r2SCAN+U gives EuFe4Al8 in I4/mmm a mean spins with what they induce (Eu) of 7.17 μB and a mean spins with what they induce (Fe) of 2.01 μB.